Simulation summary

According to ωB97M-V//ωB97X-D3(BJ), the gas-phase dissociation Ga(allyl)Me2⁺ → GaMe2⁺ + allyl (remark: not checked against measurements) has a dissociation energy at 0 K of 0.91 eV.
At the ωB97M-V//ωB97X-D3(BJ) level, ReO3(NH2)⁺ → ReO3⁺ + NH2 (gas phase) (remark: not checked against measurements) shows a dissociation energy at 0 K of 3.80 eV.
At the ωB97M-V//ωB97X-D3(BJ) level, the BeF⁺ + F dissociation pathway of isolated BeF2⁺ (remark: not checked against measurements; unsure, as CCSD(T) disagrees) shows a dissociation energy at 0 K of 1.36 eV.
According to ωB97M-V//ωB97X-D3(BJ), gas-phase fragmentation of the F3NO⁻ anion to O⁻ and neutral NF3 (remark: not checked against measurements) has a dissociation energy at 0 K of 4.19 eV.
At the ωB97M-V//ωB97X-D3(BJ) level, the gas-phase dissociation Al(allyl)Me2⁺ → Al(allyl)Me + CH3⁺ (remark: not checked against measurements) shows a dissociation energy at 0 K of 5.48 eV.
At the ωB97M-V//ωB97X-D3(BJ) level, gas-phase fragmentation of the InOCl⁻ anion to O⁻ and neutral InCl (remark: not checked against measurements) shows a dissociation energy at 0 K of 2.72 eV.
According to ωB97M-V//ωB97X-D3(BJ), the breakup of free Co(CO)2(NO)⁺ into the NO⁺ fragment ion and its neutral partner Co(CO)2 (remark: not checked against measurements; the double hybrid and the other functionals disagree; unsure, as CCSD(T) disagrees; spin-contaminated) has a dissociation energy at 0 K of 3.59 eV.
According to ωB97M-V//ωB97X-D3(BJ), removal of one neutral chlorine atom from gaseous GeH2Cl⁻ to leave GeH2⁻ (remark: not checked against measurements) has a dissociation energy at 0 K of 4.30 eV.